Task: estimate the r2SCAN-L result for the point defect Vac_Zr⁰ (site 1 of 3) in TaZn₄Zr₅ in P4/mmm (40-atom supercell).
Answer: density of states within about 0.4 eV of the Fermi level 0.901 states/eV per atom